Calculated properties

1. rhombohedral Ti3ScC4 (R-3m, no. 166): r2SCAN meta-GGA shear modulus 155 GPa, Young's modulus 379 GPa
2. cubic Ru2CsO6 (Fd-3m, no. 227): r2SCAN meta-GGA shear modulus 85 GPa, Young's modulus 210 GPa
3. cubic rubidium aluminate (RbAlO2) (Fd-3m, no. 227): r2SCAN meta-GGA shear modulus 47 GPa, Young's modulus 122 GPa
4. monoclinic SnInSrBr5 (P2_1/c, no. 14): r2SCAN+rVV10 shear modulus 11 GPa, Young's modulus 30 GPa
5. triclinic Ti4Sb2Se3S8 (P-1, no. 2): r2SCAN+rVV10 shear modulus 14 GPa, Young's modulus 37 GPa
6. Nb4N5 (I-4m2): r2SCAN meta-GGA shear modulus 200 GPa, Young's modulus 497 GPa
7. monoclinic rhodium (Rh) (C2/m, no. 12): r2SCAN meta-GGA shear modulus 142 GPa, Young's modulus 362 GPa; vs observed: Rh (Fm-3m): shear modulus = 153 GPa; Rh (fcc, Fm-3m): Young's modulus = 380 GPa
8. tetragonal ordered Ga0.5Al0.5As (P4_12_12, no. 92): r2SCAN+rVV10 shear modulus 17 GPa, Young's modulus 47 GPa
9. tetragonal ZnCo4Fe3 (P4/mmm, no. 123): r2SCAN meta-GGA shear modulus 109 GPa, Young's modulus 275 GPa
10. HfTi3N2 (Amm2): r2SCAN meta-GGA shear modulus 113 GPa, Young's modulus 287 GPa
11. orthorhombic manganese(II) fluoride (MnF2) (Pca2_1, no. 29): r2SCAN+U shear modulus 39 GPa, Young's modulus 103 GPa; vs observed: MnF2 (rutile, P42/mnm): shear modulus = 31.65 GPa (300 K, Hill average of single-crystal constants, pulse ultrasonic)
12. KCa2Y2ZrSb2Te2Br (P4/nmm): DFT-LDA shear modulus 26 GPa, Young's modulus 66 GPa
13. rhombohedral SnCo4Sc3 (R-3m, no. 166): DFT (PBEsol) shear modulus 64 GPa, Young's modulus 168 GPa
14. hexagonal Sn3Sc2Y3 (P6_3/mcm, no. 193): r2SCAN meta-GGA shear modulus 52 GPa, Young's modulus 124 GPa
15. monoclinic Zn3Pd9B (P2_1/c, no. 14): r2SCAN meta-GGA shear modulus 46 GPa, Young's modulus 125 GPa
16. tetragonal SnAl4InRh6 (P4/mmm, no. 123): r2SCAN meta-GGA shear modulus 88 GPa, Young's modulus 229 GPa
17. BaAc2GeSe2 (Pmmn): r2SCAN+rVV10 shear modulus 31 GPa, Young's modulus 77 GPa
18. orthorhombic GaHf3Si2 (Cmcm, no. 63): r2SCAN meta-GGA shear modulus 92 GPa, Young's modulus 230 GPa
19. orthorhombic Sc2CaTe4 (Pnma, no. 62): r2SCAN meta-GGA shear modulus 24 GPa, Young's modulus 61 GPa
20. tetragonal Sc2Sr4O6Te (I4/mmm, no. 139): r2SCAN+rVV10 shear modulus 52 GPa, Young's modulus 131 GPa
21. Ca20PbHgSn6As6Se18 (P-31m): DFT (PBEsol) shear modulus 26 GPa, Young's modulus 63 GPa
22. pyrochlore neodymium iridate: r2SCAN meta-GGA shear modulus 78 GPa, Young's modulus 207 GPa
23. trigonal HfSc2N3 (P-3m1, no. 164): r2SCAN meta-GGA shear modulus 177 GPa, Young's modulus 423 GPa
24. tetragonal Co8Si (I4/mmm, no. 139): r2SCAN meta-GGA shear modulus 88 GPa, Young's modulus 230 GPa